DFT results

## La-doped antipolar orthorhombic Pbca HfO2 with 6.25% La on the cation sites and 1.56% charge-compensating O vacancies on the O sites, film constrained in plane to the (001) net of the polar phase, biaxially strained by -2%, own lowest-energy orientation, alloy modeled by one Hf30La2O63 SQS
r2SCAN results
remark: not checked against measurements
smallest pseudocubic lattice constant: 4.956 Å
intermediate edge length of the pseudocubic cell: 5.175 Å
length of the longest pseudocubic cell edge: 5.272 Å

## antipolar Pbca phase of ZrO2 with Sc and W substituted on 6.25% and 3.12% of the cation sites, respectively, no applied stress, one SQS realization with cell contents Zr29Sc2WO64
PBEsol results
remark: not checked against measurements
smallest pseudocubic lattice constant: 5.011 Å
intermediate edge length of the pseudocubic cell: 5.064 Å
length of the longest pseudocubic cell edge: 5.237 Å

## antipolar orthorhombic (Pbca) Hf0.5Zr0.5O2, clamped to the polar phase's (011) plane at 0% biaxial strain, in its own lowest orientation, one quasi-random Hf16Zr16O64 cell
r2SCAN results
remark: not checked against measurements
smallest pseudocubic lattice constant: 5.024 Å
intermediate edge length of the pseudocubic cell: 5.081 Å
length of the longest pseudocubic cell edge: 5.267 Å

## Sc/Mo co-doped tetragonal Hf0.5Zr0.5O2 (P42/nmc) with 12.5% Sc and 6.25% Mo on the cation sites, no applied stress, one SQS realization with cell contents Hf13Zr13Sc4Mo2O64
PBEsol results
remark: not checked against measurements
smallest pseudocubic lattice constant: 5.052 Å
intermediate edge length of the pseudocubic cell: 5.070 Å
length of the longest pseudocubic cell edge: 5.164 Å

## Sr-doped antipolar orthorhombic Pbca Hf0.5Zr0.5O2 with 6.25% Sr on the cation sites and 3.12% charge-compensating O vacancies on the O sites, film constrained in plane to the (111) net of the polar phase, biaxially strained by +2%, own lowest-energy orientation, alloy modeled by one Hf15Zr15Sr2O62 SQS
LDA results
remark: not checked against measurements
smallest pseudocubic lattice constant: 5.018 Å
intermediate edge length of the pseudocubic cell: 5.107 Å
length of the longest pseudocubic cell edge: 5.256 Å

## tetragonal (P42/nmc) ZrO2 with S on 1.56% of the anion sites, fully relaxed Zr32O63S supercell
r²SCAN+rVV10 results
remark: not checked against measurements
smallest pseudocubic lattice constant: 5.109 Å
intermediate edge length of the pseudocubic cell: 5.114 Å
length of the longest pseudocubic cell edge: 5.245 Å

## antipolar orthorhombic HfO2 (Pbca) with 12.5 cat.% Gd, 6.25 cat.% Si and charge-compensating oxygen vacancies (3.12% of O sites), no applied stress, one SQS realization with cell contents Hf26Gd4Si2O62
PBEsol results
remark: not checked against measurements
smallest pseudocubic lattice constant: 5.035 Å
intermediate edge length of the pseudocubic cell: 5.063 Å
length of the longest pseudocubic cell edge: 5.269 Å

## HfO2:Mg (Pca2₁, 6.25% cation-site substitution, 3.12% of O sites vacant for charge balance), film constrained in plane to the (111) net of the polar phase, biaxially strained by 0%, own lowest-energy orientation, alloy modeled by one Hf30Mg2O62 SQS
r²SCAN+rVV10 results
remark: not checked against measurements
smallest pseudocubic lattice constant: 5.028 Å
intermediate edge length of the pseudocubic cell: 5.047 Å
length of the longest pseudocubic cell edge: 5.214 Å